r2SCAN+rVV10 gives Cd₂TeSe [P3m1] a tellurium electric field gradient (V_zz) of 7.07 ×10²¹ V/m², an EFG asymmetry parameter η at the Te site of 0.00, a selenium electric field gradient (V_zz) of -3.00 ×10²¹ V/m² and an EFG asymmetry parameter η at the Se site of 0.00.
r²SCAN predicts that KLa(SO4)2·H2O [P3221] has a potassium electric field gradient (V_zz) of -2.38 ×10²¹ V/m², an EFG asymmetry parameter η at the K site of 0.00, an absolute value of eQV_zz/h at the potassium nucleus of 3.47 MHz, a highest ν_NQR(K) of 1.74 MHz, a lanthanum electric field gradient (V_zz) of 4.23 ×10²¹ V/m² and an EFG asymmetry parameter η at the La site of 0.98.
HSE gives Na4Dy3TmSe8 [R-3m] (remark: 4f levels left out) a calculated band gap E_g of 2.62 eV.
r²SCAN predicts that τ-boride Ni₂₁Sn₂B₆ has a bulk elastic modulus of 236 GPa.